Simulation summary

B2 Nb4 Sb1 Sn1 (P-6m2) by DFT-PBEsol => elastic stiffness coefficient c33 277.3 GPa, elastic stiffness coefficient c44 143.0 GPa, Poisson's ratio (Voigt–Reuss–Hill average) 0.260, speed of sound (longitudinal, polycrystalline) 6.022 km s⁻¹, shear sound speed (polycrystalline) 3.432 km s⁻¹, Debye temperature derived from elastic moduli 449.8 K
potassium sodium lithium sulfide (K₂NaLiS₂) (P-4m2) by DFT-PBEsol => elastic stiffness coefficient c33 43.89 GPa, elastic stiffness coefficient c44 13.87 GPa, Poisson's ratio (Voigt–Reuss–Hill average) 0.273, speed of sound (longitudinal, polycrystalline) 4.880 km s⁻¹, shear sound speed (polycrystalline) 2.727 km s⁻¹, Debye temperature derived from elastic moduli 316.2 K
barium nickel oxide (Ba₃NiO₄) (I4/mmm) by DFT-PBEsol => elastic stiffness coefficient c33 115.8 GPa, elastic stiffness coefficient c44 18.05 GPa, Poisson's ratio (Voigt–Reuss–Hill average) 0.322, speed of sound (longitudinal, polycrystalline) 4.646 km s⁻¹, shear sound speed (polycrystalline) 2.382 km s⁻¹, Debye temperature derived from elastic moduli 310.5 K
Ge1 La3 S2 (P-3m1) by DFT-PBEsol => elastic stiffness coefficient c33 97.09 GPa, elastic stiffness coefficient c44 59.69 GPa, isotropically averaged Drude plasma energy 2.964 eV, Drude plasma frequency for light polarized in the basal plane 2.921 eV, unscreened plasma frequency along c 3.048 eV, mean ρ0 × λ over crystal directions 24.68 10⁻¹⁶ Ω m²
Zr₃ScCd₄ intermetallic (I4mm) by hybrid DFT (HSE06) => elastic stiffness coefficient c33 105.6 GPa, elastic stiffness coefficient c44 70.86 GPa, Poisson's ratio (Voigt–Reuss–Hill average) 0.270, speed of sound (longitudinal, polycrystalline) 4.361 km s⁻¹, shear sound speed (polycrystalline) 2.449 km s⁻¹, Debye temperature derived from elastic moduli 288.7 K
Y₆Cu₂AlIn₃ intermetallic (I4mm) by DFT-PBEsol => elastic stiffness coefficient c33 97.22 GPa, elastic stiffness coefficient c44 50.02 GPa, Poisson's ratio (Voigt–Reuss–Hill average) 0.281, speed of sound (longitudinal, polycrystalline) 4.346 km s⁻¹, shear sound speed (polycrystalline) 2.397 km s⁻¹, Debye temperature derived from elastic moduli 278.4 K
Ge3 Pb6 Sn1 (I-4m2) by DFT-PBEsol => elastic stiffness coefficient c33 47.96 GPa, elastic stiffness coefficient c44 19.64 GPa, Poisson's ratio (Voigt–Reuss–Hill average) 0.328, speed of sound (longitudinal, polycrystalline) 2.733 km s⁻¹, shear sound speed (polycrystalline) 1.383 km s⁻¹, Debye temperature derived from elastic moduli 141.3 K
titanium niobium aluminum carbide (Ti₅NbAl₂C₄) (P3m1) by DFT-PBEsol => elastic stiffness coefficient c33 309.7 GPa, elastic stiffness coefficient c44 136.8 GPa, Poisson's ratio (Voigt–Reuss–Hill average) 0.191, speed of sound (longitudinal, polycrystalline) 8.604 km s⁻¹, shear sound speed (polycrystalline) 5.318 km s⁻¹, Debye temperature derived from elastic moduli 751.5 K
Sr2AuO2Br (R-3m) by DFT-PBEsol => elastic stiffness coefficient c33 84.14 GPa, elastic stiffness coefficient c44 14.28 GPa, Poisson's ratio (Voigt–Reuss–Hill average) 0.346, speed of sound (longitudinal, polycrystalline) 3.586 km s⁻¹, shear sound speed (polycrystalline) 1.738 km s⁻¹, Debye temperature derived from elastic moduli 205.8 K
Pt₄Zn₆LiAu intermetallic (I4/mmm) by DFT (r2SCAN) => elastic stiffness coefficient c33 164.5 GPa, elastic stiffness coefficient c44 75.39 GPa, Poisson's ratio (Voigt–Reuss–Hill average) 0.333, speed of sound (longitudinal, polycrystalline) 4.063 km s⁻¹, shear sound speed (polycrystalline) 2.032 km s⁻¹, Debye temperature derived from elastic moduli 279.5 K
lanthanum palladium silicide (LaPdSi) (P6₃/mmc) by DFT-PBEsol => elastic stiffness coefficient c33 114.8 GPa, elastic stiffness coefficient c44 30.17 GPa, isotropically averaged Drude plasma energy 4.433 eV, Drude plasma frequency for light polarized in the basal plane 5.157 eV, unscreened plasma frequency along c 2.404 eV, mean ρ0 × λ over crystal directions 12.06 10⁻¹⁶ Ω m²
CaZr₂Pt₃ intermetallic (P4/mmm) by DFT-PBEsol => elastic stiffness coefficient c33 176.7 GPa, elastic stiffness coefficient c44 30.42 GPa, isotropically averaged Drude plasma energy 4.699 eV, Drude plasma frequency for light polarized in the basal plane 5.266 eV, unscreened plasma frequency along c 3.283 eV, mean ρ0 × λ over crystal directions 11.41 10⁻¹⁶ Ω m²